Computed values

Ni2(m-dobdc) (C$_8$H$_2$Ni$_2$O$_6$) was studied in r²SCAN+rVV10 shifted to the HSE06 gap, where its n$_∞$ equals 1.46, its electronic part of the relative permittivity (ε$_{el}$) equals 2.12, its refractive index at 589 nm equals 1.49, its birefringence in the long-wavelength limit equals 0.026, its double refraction for 589 nm light equals 0.024 and its ν$_d$ equals 18.
Within r²SCAN, ordered Hf$_{0.5}$Zr$_{0.5}$Ge (R$\bar{3}$m) is found to have a reflectance at 450 nm of 46 %, a reflectance at 550 nm of 51 %, a reflectance at 633 nm of 50 % and a reflectance at 650 nm of 51 %.
Mg$_6$RhSb$_2$ (P$\bar{6}$2m) was studied in r²SCAN, where its unscreened Drude plasma energy equals 4.18 eV, its lowest plasmon energy ħω_pl equals 13.50 eV, its −ε$_1$/ε$_2$ at 633 nm equals 0.03, its solar absorptance of an opaque sample equals 47 %, its luminous transmittance T$_{lum}$ for a 10 nm thin film equals 34 % and its spectral width of the indefinite-permittivity range equals 0.00 eV.
Within r²SCAN, Ho$_3$Cu$_4$Ge$_4$ (Immm) is found to have a rigidity modulus of 76.2 GPa, a Young modulus of 186 GPa, a Poisson ratio of 0.22, a mass density of 9.14 g/cm³, an inverse volume compressibility of 110 GPa and a universal elastic anisotropy index of 0.09.